SrCaPBr, film with its surfaces parallel to the (110) planes, ~9 Å thick, indexed on the ordered crystal's axes
functional: PBE
CBM depth below vacuum: 2.67 eV

(010)-oriented orthorhombic LiInSe2 surface, t_film = 12.6 Å
functional: r2SCAN
CBM depth below vacuum: 4.00 eV

(0001)-oriented alpha-Ga2O3 surface, t_film = 6.7 Å
functional: PBEsol
CBM depth below vacuum: 4.09 eV
measured: Ga2O3 (C2/m): electron affinity 4 eV (approximate)

wurtzite ZnSe (P63mc), (10-10) surface, 6.9 Å film
functional: LDA
CBM depth below vacuum: 3.92 eV
measured: ZnSe (F-43m): electron affinity 4.06 eV

(010)-oriented HgP4 surface (P21/c, no. 14), t_film = 7.8 Å
functional: r2SCAN
CBM depth below vacuum: 4.45 eV

(100)-oriented Li2CaSiO4 surface (I-42m, no. 121), t_film = 5.0 Å
functional: PBEsol
CBM depth below vacuum: 3.09 eV

pyrite-type ZnSe2 (Pa-3), (110) surface, 6.7 Å film
functional: HSE06
CBM depth below vacuum: 4.00 eV

(11-20)-oriented ordered In0.5Ga0.5P0.5As0.5 surface (R3m, no. 160), t_film = 4.0 Å
functional: LDA
CBM depth below vacuum: 3.94 eV

(110)-oriented ZrPdSn surface (F-43m, no. 216), t_film = 4.5 Å
functional: HSE06@PBE
CBM depth below vacuum: 3.49 eV

CdPb3O4 (P4mm, no. 99), two-dimensional (2D) nanosheet, thickness 1 layer
functional: LDA
CBM depth below vacuum: 2.91 eV

(001)-oriented Co2SbAsS2 surface (P21, no. 4), t_film = 11.5 Å
functional: PW91
CBM depth below vacuum: 4.61 eV

(001)-oriented pyrite FeS2 surface (Pa-3, no. 205), t_film = 7.9 Å
functional: LDA
remark: doubtful
CBM depth below vacuum: 4.75 eV

CdHgSSe (R3m), (11-20) surface, 8.6 Å film
functional: HSE06+D3(BJ)
CBM depth below vacuum: 4.31 eV

(010)-oriented ordered Mg0.25Cd0.25Zn0.5Te surface (Cm, no. 8), t_film = 11.0 Å
functional: LDA
CBM depth below vacuum: 3.87 eV

(11-20)-oriented ordered In0.75Ga0.25N surface (R3m, no. 160), t_film = 5.2 Å
functional: PBEsol
CBM depth below vacuum: 4.60 eV

Mg2CdO3 (I4/mmm), (110) surface, 8.9 Å film
functional: PBE0@PBE
CBM depth below vacuum: 2.54 eV